First-principles data

Formula  Functional  Shortest distance across [Å]  Interface dipole [eV]
Hf2S (0001) deposited on ZnPdF6 (0001)  r2SCAN+rVV10  2.83  -1.91